Simulation summary

| crystal | symmetry | theory | calculated E_g^dir [eV] | hole effective mass (harmonic mean over directions) [m₀] |
|---|---|---|---|---|
| GeCd2Zn3O6 | R3 | HISS | 3.350 | 0.990 |